Calculated properties

DFT (PBEsol) predicts that the point defect B<sub>C</sub> (site 1 of 2) in zirconium aluminum carbide Zr<sub>5</sub>Al<sub>2</sub>C<sub>3</sub> (C2/m, no. 12) (1 in 9) has a density of electronic states g(E) within roughly 0.4 eV on either side of the Fermi level of 0.385 states/eV per atom.
HSE06@PBE predicts that ordered PdTe<sub>0.5</sub>Se<sub>1.5</sub> (P2<sub>1</sub>, no. 4) has a calculated widest DOS gap near the Fermi level E<sub>F</sub> of 1.073 eV and a calculated highest occupied to lowest unoccupied eigenvalue gap of 1.073 eV.